Simulation summary

Calculations on Ta2MoW2CrN6 [C2/m, No. 12] with r²SCAN yield an average bond length from Mo to its 6 closest atoms of 2.191 Å and an average bond length from W to its 6 closest atoms of 2.196 Å.
Calculations on Ta2Mo3CrN6 [C2/m, No. 12] with r²SCAN yield an average bond length from Mo to its 6 closest atoms of 2.198 Å.
With r²SCAN, we obtain for TaVMo [Imma] an average bond length from Mo to its 6 closest atoms of 2.565 Å.
Calculations on Ta2MoWS3Se5 [Cm, No. 8] with r2SCAN+D3(BJ) yield an average bond length from Mo to its 6 closest atoms of 2.505 Å and an average bond length from W to its 6 closest atoms of 2.516 Å.
With r2SCAN+D3(BJ), we obtain for W2Re2MoS6Se4 [Cm, No. 8] an average bond length from Mo to its 6 closest atoms of 2.463 Å and an average bond length from Re to its 6 closest atoms of 2.458 Å.
Calculations on NbCrMo [Imma] with r²SCAN yield an average bond length from Mo to its 6 closest atoms of 2.555 Å.
With r2SCAN+D3(BJ), we obtain for ReMoVSe5Te [Cm] an average bond length from Mo to its 6 closest atoms of 2.581 Å and an average bond length from Re to its 6 closest atoms of 2.503 Å.
Calculations on NbMo2SSe5 [Cm, No. 8] with r2SCAN+D3(BJ) yield an average bond length from Mo to its 6 closest atoms of 2.522 Å.